Simulation summary

## melt-quenched amorphous HfSiOxNy (Hf:Si = 62:38, O:N = 63:37)
r2SCAN+rVV10 results
remark: a learned potential made the glass
electronic dielectric constant ε_el: 4.44
ε(0): 16.0

## melt-quenched amorphous Si0.81Ca0.19O1.81
r2SCAN+rVV10 results
remark: a learned potential made the glass; the cells have voids
electronic dielectric constant ε_el: 2.36
ε(0): 5.45